Computed values

[GGA-PBEsol] NiGe, (001) film, about 9 Å thick (remark: doubtful): DOS within ~0.2 eV of EF = 0.488 states/eV per atom
[PBE+D3] BiSbSeTe2 (R3m), two-dimensional crystal, 2-layer-thick film (remark: doubtful): conduction band minimum below the vacuum level = 4.44 eV
[GGA-PBE] ordered Cd0.8Zn0.2Te (100) (Imm2), thickness t = 9.2 Å: surface energy γ = 0.20 J/m2
[PET-OMat-S+D3(BJ) (machine-learned potential)] Cd2AlGa3Se8 (C2): average volume per atom = 25.5 Å³/atom
[GGA-PBEsol] TiTaAl4 (Amm2): lattice constant a = 3.968 Å, unit-cell parameter b = 3.896 Å, unit-cell parameter c = 12.16 Å
[GGA-PBEsol] ordered In0.5Ga0.5Se, two-dimensional crystal (remark: doubtful): conduction band minimum below the vacuum level = 4.19 eV
[r²SCAN] SnBiSbTe4 (R3m), two-dimensional crystal, 2-layer-thick film (remark: doubtful): ionization potential = 4.92 eV
[GGA-PBEsol] PtPd2NiSi4 (Pm), neutral V(Pt) defect (site 1 of 2), 32-site supercell, all Δμ = 0 relative to the elemental phases: defect formation enthalpy ΔHf = 2.46 eV
[PET-OMAD-S (machine-learned potential)] Be3Cu (C2/m): formation energy per atom = -0.07 eV per atom
[GGA-PBEsol] TiMoN2 (P-6m2): DOS within ~0.4 eV of EF = 0.334 states/eV per atom
[GGA-PBEsol] SrPb (010) (Cmcm), thickness t = 6.1 Å: surface energy γ = 0.36 J/m2
[WC] In2GaAl3N6 (Cm): calculated widest DOS gap near the Fermi level EF = 1.580 eV, calculated highest occupied to lowest unoccupied eigenvalue gap = 1.580 eV